Calculated properties

Crystal	Space group	Case	Method	Result
PbC<sub>5</sub>	No. 156	-	DFT (PBEsol)	DOS near E<sub>F</sub> (about ±0.2 eV) 0.176 states/eV per atom
MoBC	No. 187	-	DFT (PBEsol)	DOS near E<sub>F</sub> (about ±0.2 eV) 0.489 states/eV per atom; Fermi velocity averaged over the Fermi surface 5.605 10⁵ m/s
ZrMo<sub>3</sub>C<sub>2</sub>N<sub>2</sub>	No. 164	+3% (11-20) biaxial strain	DFT-LDA	DOS near E<sub>F</sub> (about ±0.2 eV) 0.380 states/eV per atom
CoNi<sub>2</sub>RuSi<sub>4</sub>	No. 6	under 6 GPa	r2SCAN meta-GGA	DOS near E<sub>F</sub> (about ±0.2 eV) 0.279 states/eV per atom; spin polarization P close to the Fermi level -25.09 %; largest atomic spin magnetic moment 0.596 Bohr magnetons